TASK gives interstitial O near the interfaces of the HfO2/SiO2 stack on Si(110) (1.6 Å into the amorphous HfO2 from interface 3, the second interface of SiO2 with HfO2, bonded to 2 Hf + 1 O at charge 0, bonded to 3 Hf at charge -2) (remark: one site in one model; one charge is only metastable; the defect moves or rebonds away from this site; its depth differs with its charge; the same calculation in HSE06 missed its lab check) a (-1/-2) charge transition level above the Si VBM of -1.30 eV.

HISS predicts that a Si vacancy near the Si3N4/Si(001) interface (d = 3.8 Å into Si from interface 1, 4 bonded Si neighbours) (remark: one site in one model; a metastable level in HSE06; includes a wider rearrangement of the stack; the same calculation in HSE06 missed its lab check) has a (+2/+1) charge transition level above the Si VBM of 0.28 eV.